{"compound": "BO* → B* + O* on Al/Sc-terminated Al₃Sc(111)", "method": "rev-vdW-DF2", "remark": "the saddle has no imaginary mode on a rigid slab; the surface itself rearranges", "breaking B-O bond distance at the TS [Å]": 1.77, "q_Bader(ads) at the TS [e]": -3.17, "zero-point energy correction to the forward activation energy [eV]": -0.06}
{"compound": "low-density amorphous InGaZnO₄ (4.75 g/cm³)", "system": "In atom (bonded to 5 O; 2.63 Å from the defect) at interstitial H (charge +1; as a hydroxyl; nearest metals In at 2.6 Å, In at 2.7 Å, Zn at 3.0 Å, Zn at 3.6 Å and Zn at 3.8 Å)", "method": "HSE06 on r2SCAN geometries", "remark": "such values missed their lab check, which had only other elements; a learned potential made the glass", "quadrupole coupling constant C_Q of ¹¹⁵In [MHz]": 339}